DFT results

At the SevenNet-l3i5 (machine-learned potential) level, ordered Mg0.75Zn0.25O (P4/mmm) shows an energy relative to the R-3m structure of -2.45 meV/atom. At the SevenNet-0 (machine-learned potential) level, CuCo3 (R-3m) shows a shear modulus (Hill average) of 42.70 GPa, a Young's modulus (Hill average) of 118.8 GPa, an elastic constant C11 of 349.1 GPa, an elastic constant C12 of 176.5 GPa, an elastic constant C13 of 103.7 GPa and an elastic constant C33 of 231.9 GPa.